First-principles data

LDA on r2SCAN+rVV10 geometries predicts that a Pca2_1 Hf₀.₅Zr₀.₅O₂ (001) slab in vacuum (6 cation layers) (polar c axis, alternating Hf and Zr planes, 1 O per 26 Å² cell on each surface replaced by 2 F apiece, surfaces labeled by the as-cut polarization) (remark: not checked against measurements; the film left that phase as it relaxed, and what it became depends on the search) has an excess energy normalised to surface area, averaged over both sides, taking the crystal and free HF and H₂O at 0 K as zero of -0.065 J/m2, an E_rel w.r.t. bulk monoclinic P21/c, HF(g) and H₂O(g) at 0 K of 26.0 meV per cation and a vacuum level on the side the polarization points toward minus that on the opposite side of 0.00 eV. PBEsol on r2SCAN+rVV10 geometries predicts that a Pca2_1 HfO₂ (111) slab in vacuum (5 cation layers) (bulk P along [001], 2 surface oxygen per face per 45 Å² cell replaced, each by 2 fluorine atoms) (remark: not checked against measurements; includes the effect of the field from its faces' net charge) has an excess energy normalised to surface area, averaged over both sides, taking the crystal and free HF and H₂O at 0 K as zero of 0.034 J/m2 and an E_rel w.r.t. bulk monoclinic P21/c, HF(g) and H₂O(g) at 0 K of 69.6 meV per cation. LDA on r2SCAN+rVV10 geometries gives a Pca2_1 ZrO₂ (011) slab in vacuum (8 cation layers) (unpassivated film, in-plane lattice biaxially strained by -3%, c is the polar axis) (remark: not checked against measurements; includes the effect of the field from its faces' net charge; it may have no barrier to the lower form; only metastable) a surface excess energy per unit area, averaged over both sides and referenced to the equally strained crystal of 2.216 J/m2 and an excess energy over the strain-free bulk monoclinic polymorph (P21/c) of 680.0 meV per cation.